Crystal  Symmetry  System  Functional  Lowest optical phonon at the zone centre (negative if imaginary) [cm⁻¹]
zinc-blende InAs  F-43m  -1.5% biaxial strain in the (001) plane  GFN1-xTB (tight binding)  230.7
CuBiOCl₂  Cmcm, #63  -  MACE-MPA-0+D3(BJ) (machine-learned potential)  -124.2
hexagonal-diamond germanium  P6₃/mmc, #194  -  PBE  50.62
WMo₂  Fmmm, #69  ε_biax = +0.75% in the (001) plane  SevenNet-l3i5 (machine-learned potential)  75.28